DFT results

InAl3P3Sb (Pmm2) | DFT-PBEsol | transverse wave speed c_T in a polycrystalline solid 3.188 km s⁻¹ | θ_D^el 368.8 K
La4O4TeS (Cmmm) | DFT-HSE06 | transverse wave speed c_T in a polycrystalline solid 2.155 km s⁻¹ | θ_D^el 260.3 K
WNb (Cmme) | DFT-r2SCAN | transverse wave speed c_T in a polycrystalline solid 2.480 km s⁻¹ | θ_D^el 323.6 K
In2Tl2BrCl5 (P1) | DFT-r2SCAN | transverse wave speed c_T in a polycrystalline solid 0.843 km s⁻¹ | θ_D^el 88.94 K
GeSi4 (Imma) | DFT-r2SCAN | transverse wave speed c_T in a polycrystalline solid 4.728 km s⁻¹ | θ_D^el 567.5 K
Ge2Nb4GaSiSb4 (I-42m) | PET-OMat-S (machine-learned potential) | transverse wave speed c_T in a polycrystalline solid 3.021 km s⁻¹ | θ_D^el 372.4 K
La6N4SeS (C2/m) | MACE-MPA-0 (machine-learned potential) | transverse wave speed c_T in a polycrystalline solid 2.654 km s⁻¹ | θ_D^el 318.5 K
Ga2Fe2RhCo3 (Fmmm) | MACE-MPA-0 (machine-learned potential) | transverse wave speed c_T in a polycrystalline solid 3.030 km s⁻¹ | θ_D^el 435.4 K
Zn2RhGd3 (P4/mmm) | DFT-PBEsol | transverse wave speed c_T in a polycrystalline solid 1.826 km s⁻¹ | θ_D^el 219.4 K
BaSeSO6 (R3) | r2SCAN+D3(BJ) | transverse wave speed c_T in a polycrystalline solid 1.093 km s⁻¹ | θ_D^el 130.6 K
AlV (Cmmm) | DFT-PBEsol | transverse wave speed c_T in a polycrystalline solid 4.266 km s⁻¹ | θ_D^el 588.2 K
PtNi3As8 (R-3) | SevenNet-l3i5 (machine-learned potential) | transverse wave speed c_T in a polycrystalline solid 2.254 km s⁻¹ | θ_D^el 294.8 K